| Crystal | Case | Method | Remark | N_s↑ − N_s↓ in the atom's PAW sphere [electrons] | p spin population ρ_p inside the atom's PAW sphere [electrons] | d component of the site-projected spin magnetisation (PAW sphere) [electrons] |
|---|---|---|---|---|---|---|
| low-density a-InGaZnO4 (ρ = 5.24 g/cm³) | In atom (neighbours O at 2.02, 2.11, 2.14, 2.24 and 2.26 Å; nearest metal Zn at 3.11 Å; 3.12 Å from the defect) at an O vacancy holding two H (charge +1; as two H on metals; the missing O was bonded to 2 Ga and 2 Zn; nearest metals Ga at 1.8 Å, Zn at 2.1 Å, Ga at 2.7 Å, Zn at 3.0 Å and Zn at 3.6 Å) | HSE06 on r2SCAN geometries | a learned potential made the glass; the structure isn't a minimum in HSE06; this form is never the stable one in HSE06 | -0.001 | -0.002 | 0.000 |
| non-crystalline Ga-Zn oxide of metal composition Ga:Zn = 1:1 | Ga atom (neighbours O at 1.85, 1.86 and 1.87 Å; H at 1.70 Å; nearest metal Ga at 3.06 Å; 1.7 Å from the defect) at an O vacancy holding one H (charge 0; as H on metal; the missing O was bonded to 2 Ga and 1 Zn; nearest metals Ga at 1.8 Å, Ga at 2.0 Å, Zn at 2.4 Å, Ga at 3.6 Å and Ga at 3.7 Å) | LAK on r2SCAN geometries | a learned potential made the glass; this form is never the stable one in HSE06 | 0.018 | 0.026 | 0.004 |